Computed values

At the r²SCAN level, the (11-20) facet of trigonal InSnBi (P3m1) (film 3.4 angstroms in thickness) shows a surface energy of 0.3 J/m2.